Calculated properties

## HfVN2 (hafnium vanadium nitride) (Pmmn, orthorhombic)
MACE-MPA-0 (machine-learned potential) results
incompressibility: 232 GPa

## C2 Ge1 Sn3 (P3m1, trigonal)
GGA-PBEsol results
atomic volume: 19 Å³ per atom

## Ba2FeVO6 (barium iron vanadium oxide) (P4/mmm, tetragonal)
CHGNet 0.3.0 (machine-learned potential) results
lowest zone-centre optic mode frequency (negative when imaginary): -272.4 cm^-1

## Hf1 Pt1 Se3 Te1 (P3m1, trigonal), biaxial ε∥ = +2%, (0001) plane
PBE+D3(BJ) results
unit cell dimension a: 3.867 Å
length of lattice vector c: 11.20 Å
crystallographic density Dx: 8.449 g/cm³
average distance from each atom to its closest neighbor: 2.647 Å
distance from tellurium to the closest atom in its first coordination shell: 2.636 Å
maximum distance from Te to its first-shell neighbors: 2.636 Å

## Ru-Ni compound RuNi2 (Fm-3m, cubic)
GGA-PBE results
formation enthalpy: 0.7 eV/atom

## Ga4 S3 Se1 (P3m1, trigonal), under 4 GPa
PBE+D3(BJ) results
calculated lowest direct bandgap: 1.534 eV

## CsRbCl2 (P4/mmm)
RPBE results
CBM effective mass: 0.37 m_e

## MoWS4 (P-6m2), +2% biaxial strain in the (0001) plane, other dimensions held
PBE+D3(BJ) results
average distance from each atom to its closest neighbor: 2.418 Å
distance from tungsten to the closest atom in its first coordination shell: 2.421 Å
maximum distance from W to its first-shell neighbors: 2.421 Å

## chalcopyrite MgSiN2 (I-42d)
GGA-PBEsol results
crystallographic density Dx: 3.145 g/cm³
average distance from each atom to its closest neighbor: 1.840 Å
unit cell dimension a: 4.610 Å
length of lattice vector c: 7.988 Å
minimum nearest-neighbour distance for Mg: 2.097 Å
observed: MgSiN2 (Pna21): density = 3140 kg/m³ (ceramic, 300 K)

## TiNiCu2Al8 (P422)
GGA-PBE results
remark: doubtful: it includes the strain energy of another functional's geometry
formation enthalpy: -0.2 eV/atom

## Ga3AlN2P2 (P3m1), +2% biaxial strain in the (11-20) plane
PET-OMat-S (machine-learned potential) results
atomic volume: 16 Å³ per atom

## SnSi2C3 (P3m1)
GGA-PBE results
atomic volume: 12 Å³ per atom

## WNbO4 (Cmmm), +4.5% biaxial strain in the (001) plane
GGA-PBEsol results
unit cell dimension a: 7.291 Å
lattice parameter b: 7.354 Å
length of lattice vector c: 2.691 Å
crystallographic density Dx: 7.841 g/cm³
average distance from each atom to its closest neighbor: 2.045 Å
distance from oxygen to the closest atom in its first coordination shell: 2.020 Å

## Cd2SSe (Cm), -0.5% biaxial strain in the (100) plane
GGA-PBE results
unit cell dimension a: 15.87 Å
lattice parameter b: 4.259 Å
length of lattice vector c: 10.14 Å
crystallographic density Dx: 5.058 g/cm³
average distance from each atom to its closest neighbor: 2.590 Å
distance from selenium to the closest atom in its first coordination shell: 2.644 Å

## MgHgZn2Te4 (magnesium mercury zinc telluride) (P-4m2, tetragonal), ε_[100] = -1.5%, uniaxial
GGA-PBE results
directionally averaged hole effective mass (harmonic mean): 0.168 m_e
strain energy Es: 1.081 meV atom⁻¹
stress along the uniaxial loading direction (positive for tension): -0.716 GPa

## SrGa2O4 (strontium gallate) (Cc, monoclinic)
PBE0@PBE results
calculated lowest direct bandgap: 5.428 eV